DFT results

Compound  Space group  System  Theory  Result
Ca4AgAu2Bi  R-3m  -  DFT-HSE06  density of states within about 0.4 eV of the Fermi level 0.362 states/eV per atom; shear modulus (Hill average) 16.64 GPa; Young's modulus (Hill average) 43.44 GPa; elastic constant C11 68.21 GPa; elastic constant C12 37.82 GPa; elastic constant C13 23.80 GPa
ZrNiCuAl  P-3m1  mercury dopant on an aluminum site (next to 6 Ni), 1 in every 8 substituted  DFT-r2SCAN  density of states within about 0.4 eV of the Fermi level 0.534 states/eV per atom
YZnIn<sub>2</sub>  P4/mmm  neutral antisite yttrium on the indium sublattice, 32 atoms/cell  r2SCAN+D3(BJ)  density of states within about 0.4 eV of the Fermi level 0.394 states/eV per atom
HfTa<sub>3</sub>N<sub>6</sub>  P2<sub>1</sub>/m  neutral vacancy on the tantalum sublattice (site 1 of 3), 40 atoms/cell  DFT-HSE06  density of states within about 0.4 eV of the Fermi level 0.141 states/eV per atom